Computed values

1. Fe$_{5}$Ni$_{6}$Pd (space group #65), uniaxial [100] strain of -3%: MACE-MPA-0 (machine-learned potential) energy difference ΔE with respect to the unstrained lattice 3.955 meV per atom, applied uniaxial stress (σ > 0 for tension) -3.371 GPa
2. Co$_{2}$Fe$_{4}$MnPt (space group #139): rVV10 formation enthalpy 0.03 eV atom⁻¹